## Ta4N5 (tantalum nitride) in I4/m, Ge dopant on a Ta site (Ge(Ta)), Δμ_i ≤ 0 and vacancy E_f ≥ 0 as the only bounds on the rich limits, no limits from other compounds
RPBE on r2SCAN geometries results
remark: not checked against measurements
solution energy of Ge under Ta-rich conditions, relative to bulk Ge: 4.44 eV
solution energy of Ge under N-rich conditions, relative to bulk Ge: 2.67 eV

## amorphous oxide with a metal composition of In:Ga:Zn = 1:3:6, O atom (bonded to 1 Ga and 3 Zn; 3.89 Å from the defect) at interstitial H (charge -1; as a hydroxyl; nearest metals Zn at 2.4 Å, In at 2.6 Å, Ga at 2.6 Å, Ga at 2.6 Å and Zn at 2.7 Å)
HSE06 on r2SCAN geometries results
remark: such values missed their lab check; a learned potential made the glass; metals trap two of the electrons, and in HSE06 such forms are almost never as stable as charge +1
¹⁷O quadrupole coupling constant (C_Q): -2.56 MHz

## amorphous In-Zn oxide (In:Zn = 1:5), O atom (of a hydroxyl; neighbours Zn at 1.97 Å (which has 4 O), Zn at 2.01 Å (4 O), Zn at 2.02 Å (4 O); H at 1.032 Å; 1.03 Å from the defect) at interstitial H (charge +1; as a hydroxyl; nearest metals Zn at 2.3 Å, Zn at 2.3 Å, Zn at 2.6 Å, Zn at 2.6 Å and Zn at 2.7 Å)
r2SCAN with a full core hole results
remark: such values missed their lab check; a learned potential made the glass
O K-edge onset energy relative to that of the same atom in the defect-free cell: 2.04 eV
O K-edge XAS centroid shift vs. the same atom in the defect-free structure: 1.43 eV

## amorphous Al2O3 on bixbyite In2O3(001), O atom (bonded to 1 H at 0.98 Å and 3 In at 2.27 to 2.30 Å; bonded to the added H; 2.8 Å into the bixbyite In2O3 from the interface) at Hf on In's site with added H (charge +2; 3.6 Å into the bixbyite In2O3 from the interface) in a stack
PBEsol ΔSCF on HSE06 geometries results
remark: atoms' shifts narrowly missed their lab check; one small model of the interface
defect-induced shift in the O 1s binding energy of the same atom: 2.18 eV
initial-state part of the defect-induced O 1s BE shift (same atom, with vs. without the defect): 1.53 eV
ΔE_B^final(O 1s), screening term only, vs. the same atom without the defect: 0.65 eV